* WSCl<sub>4</sub> (tungsten thiotetrachloride) [P-1], pressurized to 0.5 GPa: rVV10 calculated VBM–CBM gap 1.60 eV
* ordered Sc<sub>0.5</sub>Ga<sub>0.5</sub>N [P2/m], -1.2% (100) biaxial strain: TASK calculated VBM–CBM gap 2.24 eV
* TlMgGaI<sub>2</sub>Br<sub>4</sub> [C2], at the lattice parameters of TlMgInI<sub>2</sub>Br<sub>4</sub>: DD-r2SCANH calculated VBM–CBM gap 3.79 eV
* zinc-blende AlAs [F-43m], +3.6% shear strain between [001] and [110]: LDA calculated VBM–CBM gap 1.18 eV; vs measured: unstrained AlAs (cubic, F-43m): band gap 2.16 eV (indirect)
* Ti<sub>2</sub>PdNi<sub>3</sub>Al<sub>2</sub> [P-4m2]: WC calculated VBM–CBM gap 0.00 eV
* PbSnSSe [P2/m], -1.6% biaxial strain in the (010) plane: r2SCAN+rVV10+SOC (remark: doubtful: so small a gap may close between the k-points) calculated VBM–CBM gap 0.02 eV
* WAu3 [Pmmm], on the lattice of WPt3: HSE06 calculated VBM–CBM gap 0.00 eV
* Cs<sub>2</sub>H<sub>2</sub>FBr<sub>3</sub> [Fmm2], at the lattice parameters of Cs<sub>2</sub>H<sub>2</sub>FCl<sub>3</sub>: ωB97X calculated VBM–CBM gap 9.30 eV